First-principles data

Crystal; Symmetry; Method; Calculated least direct gap by G0W0 with spin-orbit coupling [eV]; Calculated excess of the least direct gap over the band gap by G0W0 with spin-orbit coupling [eV]
CaAl12O19; P63/mmc; G0W0 from r2SCAN; 7.78; 0.00
HgIn4P4S; R3m; G0W0 from r2SCAN (with r2SCAN's spin-orbit coupling added); 1.15; 0.00
ordered Ta0.5Nb0.5O2; I41/a; G0W0 from r2SCAN (with r2SCAN's spin-orbit coupling added); 1.32; 0.17
ZnBeO2; I-42d; G0W0 from r2SCAN (with r2SCAN's spin-orbit coupling added); 5.51; 0.00
AgIrS2; P21/m; G0W0 from r2SCAN (with r2SCAN's spin-orbit coupling added); 1.78; 0.22
C2H4B2O2; C2/c; G0W0 from r2SCAN; 6.76; 0.00
AgCd2AlSe4; I-42m; G0W0 from r2SCAN (with r2SCAN's spin-orbit coupling added); 2.01; 0.00
Ba3PdSb2; Pnma; G0W0 from r2SCAN (with r2SCAN's spin-orbit coupling added); 0.75; 0.03